DFT results

RPBE gives O diffusion along the coincidence interface of Ir(111) with TiN(001) (matched at 16:11 surface cells, rotated by 4.3°, TiN strained by 3.6% and 0.3%) (remark: the same calculation in r2SCAN missed its lab check; an idealized interface) an energy of substitutional O relative to the lowest-energy O configuration there of 0.00 eV and an interstitial O energy relative to the most stable O site there of 0.20 eV.
RPBE gives O diffusion along the coincidence interface of Cu(111) with Al-terminated wurtzite AlN(0001) (domain-matched at 13:9 surface unit cells, 13.9° twist, AlN carrying strains of -2.2% and -2.2%) (remark: the same calculation in r2SCAN missed its lab check; an idealized interface) an energy of substitutional O relative to the lowest-energy O configuration there of 0.57 eV and an interstitial O energy relative to the most stable O site there of 0.00 eV.
RPBE predicts that O diffusion along the coincidence interface of Mo(110) with N-terminated WC-type TaN(0001) (domain-matched at 15:14 surface unit cells, 0.4° twist, TaN carrying strains of 1.4% and -0.7%) (remark: the same calculation in r2SCAN missed its lab check; an idealized interface) has an energy of substitutional O relative to the lowest-energy O configuration there of 0.62 eV.